monoclinic SrPtP$_6$ in C2/m, No. 12 by SOGGA -> mean atomic volume 20.3 Å3/atom
Sc2MnZrO6 in R3 by DFT (r2SCAN) -> mean atomic volume 12.0 Å3/atom
tetragonal ZnSnO$_3$ in P4/mbm, No. 127 by r2SCAN+D3(BJ) -> directionally averaged hole effective mass (harmonic mean) 1.597 m₀, optical transition energy (median) 7.611 eV
monoclinic benzene (C6H6) in P21/c, -1.5% biaxial strain in the (001) plane by r2SCAN+D3(BJ) -> calculated lowest direct band-gap energy E$_{dir}$ 4.633 eV
rhombohedral MgCdSSe in R3m, No. 160, [0001] axis strained uniaxially by +0.75% by hybrid DFT (HSE06) -> mean atomic volume 25.9 Å3/atom
TaCo in R-3m by vdW-DF-C09 -> DOS near E$_F$ (about ±0.2 eV) 1.526 states/eV per atom, mean Fermi speed 2.976 10⁵ m/s, spin polarization near the Fermi level -15.19 %, largest on-site spin moment 0.688 Bohr magnetons
tetragonal GaAl$_4$N$_5$ in I4/m, No. 87, [100] axis strained uniaxially by -3% by hybrid DFT (HSE06) -> mean atomic volume 8.3 Å3/atom
orthorhombic Cs$_4$Sn$_2$Cl$_4$IBr$_3$ in Amm2, No. 38 by DFT (r2SCAN) -> calculated lowest direct band-gap energy E$_{dir}$ 1.766 eV
monoclinic AgCu$_3$ in C2/m, No. 12, biaxially strained by +2.4% in the (001) plane by DFT (PBEsol) -> mean atomic volume 13.0 Å3/atom
triclinic HfTi$_3$CN$_2$ in P1, No. 1, [100] axis strained uniaxially by -0.8% by MACE-MPA-0 (machine-learned potential) -> mean atomic volume 11.7 Å3/atom
triclinic C$_{10}$H$_5$ClF$_2$P$_2$OS in P-1, No. 2 by r2SCAN+D3(BJ) (remark: doubtful) -> directionally averaged hole effective mass (harmonic mean) 3.116 m₀
monoclinic CuZnAlSe$_3$ in Cm, No. 8 by SevenNet-l3i5 (machine-learned potential) -> mean atomic volume 22.7 Å3/atom
rhombohedral LuCuAl$_4$Ge$_2$ in R-3m, No. 166 by hybrid DFT (HSE06) (remark: doubtful: it includes the strain energy of another functional's geometry) -> E$_f$ -0.35 eV atom⁻¹
Na4SeO5 in I4, on the lattice of Na4TeO5 by HSE06+BSE -> binding energy of the first direct exciton 2.250 eV, spectral position of the lowest-energy bright exciton 2.516 eV
trigonal Zr$_{27}$O$_{49}$ in P3m1, No. 156, (11-20) in-plane biaxial strain of +1.6%, no out-of-plane cell relaxation by DFT (PBEsol) (remark: doubtful: this method may have relaxed the cell to another structure than the given one) -> DOS near E$_F$ (about ±0.4 eV) 0.212 states/eV per atom
rhombohedral Pt$_3$Se$_2$ in R32, No. 155 by DFT (r2SCAN) -> crystallographic density D$_x$ 13.12 g/cc, mean nearest-neighbour (NN) spacing 2.523 Å, a 6.441 Å, c lattice constant 7.857 Å, average of the 8 shortest interatomic distances from the Pt site 2.677 Å